[DD-PBE0 on HSE06 geometries] diamond cubic elemental silicon in Fd-3m, Ta substitutional, charge -1, spin 1, about Td symmetry, nucleus: Si with 4 Si at 2.35 to 2.36 Å, 7.72 Å from the atom with the most spin, mean of 12 alike: net spin within the atom's Voronoi cell = 0.002 electrons